When B on In's site in wurtzite InN (space group P63mc) (charge +1, 1 unpaired electron, B relaxed off the site, no free-carrier scattering, averaged over directions) is calculated with r2SCAN + T-matrix and Boltzmann transport (remark: this method missed its lab check on dopants that give free carriers; the defect's scattering is probably a little low; leaves out scattering by the defect's spin or reorientation), the critical defect concentration for a 10% drop in κ_L at 300 K is 3.5e+18 cm^-3 and the critical defect concentration for a 50% drop in κ_L at 300 K is 5.1e+19 cm^-3.
We ran r2SCAN + T-matrix and Boltzmann transport on a Co-on-Al substitution in AlN (q = +1, S = 5/2, without phonon–carrier scattering, orientational average) (remark: this method missed its lab check on dopants that give free carriers; the defect's scattering is probably a little low; leaves out scattering by the defect's spin or reorientation) and found that its critical defect concentration for a 10% drop in κ_L at 300 K is 8.5e+18 cm^-3 and its critical defect concentration for a 50% drop in κ_L at 300 K is 1.3e+20 cm^-3.
When a Br-on-As substitution in InAs (charge state +2, free-carrier scattering neglected) is calculated with r2SCAN + T-matrix and Boltzmann transport (remark: this method missed its lab check on dopants that give free carriers; the defect's scattering is probably a little low; the host's gap nearly or wholly closes in this functional), the critical defect concentration for a 10% drop in κ_L at 300 K is 7.2e+18 cm^-3 and the critical defect concentration for a 50% drop in κ_L at 300 K is 1.2e+20 cm^-3.
We ran PBEsol (partly with r2SCAN force constants) + T-matrix and Boltzmann transport on a B-on-P substitution in zinc-blende AlP (uncharged, 2 unpaired e⁻) (remark: the same calculation in r2SCAN missed its lab check; leaves out scattering by the defect's spin or reorientation; rough, as its electronic state depends on the k-points) and found that its critical defect concentration for a 10% drop in κ_L at 300 K is 3.3e+18 cm^-3 and its critical defect concentration for a 50% drop in κ_L at 300 K is 6.2e+19 cm^-3.